Computed values

[HSE06] amorphous indium gallium tin oxide with In:Ga:Sn = 1:1:1 (remark: a learned potential made the glass; not checked against measurements): In contribution to the VBM = 2 %, Ga contribution to the VBM = 1 %, Sn contribution to the VBM = 1 %, O contribution to the VBM = 95 %